Calculated properties

* K2PtBr4 (P4/mmm, #123), (111) facet, top layer Br, then K2PtBr2: r2SCAN+rVV10 outer atoms move out from slab middle (Br) 0.00 Å
* C9H6EuN3O7 (P-1, #2): r2SCAN+rVV10 formation energy -0.77 eV/atom